| Crystal | Space group | Case | Functional | Result |
|---|---|---|---|---|
| reactant adduct of the vapor-phase abstraction step Ga(C2H5)3 + Br → Ga(CH3CH)(C2H5)2 + HBr | - | spin doublet | ωB97X-D3(BJ) | C–H distance (bond broken in the reaction) 1.10 Å; MBO(C–H) for the bond broken during the reaction 0.93; Br–H distance (bond formed in the reaction) 3.25 Å; Mayer bond order of the new Br–H bond made by the reaction 0.00 |
| Ir | Fm-3m | randomly placed Ru atoms on Ir sites, 12.0 per 100 lattice sites | r²SCAN on PBEsol geometries | density of states at the Fermi level 0.85 states/(eV atom) |